LiZrPdGa (I-4m2) by GGA-PBEsol (remark: doubtful) => average high-frequency dielectric constant 20.56, n_avg (long-wavelength limit, mean over directions) 4.534
K3HF2 (Immm) by EV93 => average high-frequency dielectric constant 2.102, n_avg (long-wavelength limit, mean over directions) 1.450